DFT results

Q: What does r²SCAN give for Cu₂ZnSnS₂TeSe [Cm]?
A: The mean bond length at the Se site for 4-fold coordination is 2.479 Å and the mean bond length at the Te site for 4-fold coordination is 2.618 Å.

Task: estimate the HSE result for Li₂Al₂TeSe₃ [C2].
Answer: mean bond length at the Se site for 4-fold coordination 2.490 Å and mean bond length at the Te site for 4-fold coordination 2.669 Å

Q: What does HSE give for Cu4Zn2Si2Se5S3 [P1]?
A: The mean bond length at the Se site for 4-fold coordination is 2.416 Å.

Q: What does HSE give for Mg2Hg4Se3S3 [P1]?
A: The mean bond length at the Se site for 4-fold coordination is 2.639 Å.